DFT results

Compound; Symmetry; System; Functional; Density of states within about 0.4 eV of the Fermi energy [states/eV per atom]
monoclinic GaAl3N3P; Cm, #8; Mg atom occupying an Al lattice site (site 4 of 6), 1 in 18; HSE; 0.034